Task: estimate the mBEEF result for CsGaCdBr6 (space group P312).
Answer: mean atomic volume 38 Å³/atom